Calculated properties

r2SCAN on HSE06 geometries run on wurtzite GaN, Ca substituting for Ga next to Al substituting for Ga, charge 0, spin 1/2, about C1 symmetry, nucleus: Ga with 4 N at 1.92 to 1.96 Å, 1.96 Å from the atom with the most spin (remark: the isotropic part lacks core polarization; in a test radical the isotropic part was over 25% off the all-electron value) finished: A_iso(⁶⁹Ga) = -91.6 MHz, dipolar hyperfine coupling T(⁶⁹Ga) (A∥ = A_iso + 2T) = 2.20 MHz
DD-PBE0 on HSE06 geometries run on beta-Ga2O3 [C2/m], Ti on Ga's site next to interstitial H, charge +1, spin 1/2, on the Ga site with 6 O at a mean 2.00 Å, about C1 symmetry, nucleus: Ga with 6 O at 1.93 to 2.09 Å, 3.04 Å from the atom with the most spin (remark: the isotropic part lacks core polarization) finished: A_iso(⁶⁹Ga) = 122 MHz, dipolar hyperfine coupling T(⁶⁹Ga) (A∥ = A_iso + 2T) = 1.58 MHz